Calculated properties

Compound & Symmetry & System & Method & Result \\
\hline
Zr3Te2 & I4/mmm & Vac_Te^{0}, 25-atom cell & r2SCAN+D3(BJ) & density of electronic states g(E) within roughly 0.4 eV on either side of the Fermi level 0.677 states/eV per atom \\
Si15C & Cmm2 & Cu_i^{0}, 32-atom cell & DFT (LDA) & calculated HOMO-LUMO gap 0.000 eV \\
Y5Sb3 & P6_3/mcm & Pb_Sb, 1 in 12 & r2SCAN+SOC & density of electronic states g(E) within roughly 0.4 eV on either side of the Fermi level 0.720 states/eV per atom \\
Fe5Ge & P-3m1 & - & DFT (PBEsol) & elastic stiffness coefficient c13 108.2 GPa; elastic stiffness coefficient c33 384.3 GPa; elastic stiffness coefficient c44 66.23 GPa; maximum spin magnetic moment on a single atom 2.413 Bohr magnetons; polycrystalline Poisson's ratio ν (Hill average) 0.332; polycrystalline P-wave velocity 5.920 km/s \\